- surface reaction N2H4(ads) + Cl(ads) → NH2NH(ads) + HCl(ads) on Mo(110) bearing 8.9 preadsorbed Cl per nm², slab cell with a surface area of 1.12 nm²: RPBE//rev-vdW-DF2 (remark: not checked against measurements; the layer rearranges into a higher form than its reference, and a lower one may exist) reaction energy at infinite separation of the adsorbed species -0.48 eV
- bare Ge(001)-2×1 surface, reaction GaCl3(g) → GaCl2* + Cl* (dissociative adsorption; the two halves go to opposite ends of two neighbouring dimers) at whichever two nearby dimer atoms give the lowest path (bare Ge and bare Ge), in-plane supercell area 2.56 nm²: HSE06-D3(BJ)//r2SCAN+rVV10 (remark: not checked against measurements; other bonds change too) energy of the product relative to the separated reactants -2.48 eV
- Si(100) (2×1) reconstructed surface with every dimer atom capped by one H, reaction PH3 → PH2* + H* (opening one of the surface's Si-Si bonds), in-plane cell area 1.18 nm²: ωB97M-V//r2SCAN+rVV10 with a CCSD(T) cluster correction (remark: not checked against measurements) reaction energy before product desorption, relative to the separated reactants -0.35 eV
- methylated amorphous SiO2 (a model of SiOCH), with 2.8 Si-CH3 and 1.4 OH per nm², reaction O-H* + SiH3(NSi2H6) → O-SiH3* + disilazane, 1.45 nm² cell: ωB97M-V//r2SCAN+rVV10 with a CCSD(T) cluster correction (remark: not checked against measurements; one patch of a glass that a learned potential made; the slab may have a lower form) reaction energy before product desorption, relative to the separated reactants -1.02 eV, ΔEr for non-interacting reactants going to non-interacting products -0.61 eV, energy of desorption of the volatile product 0.41 eV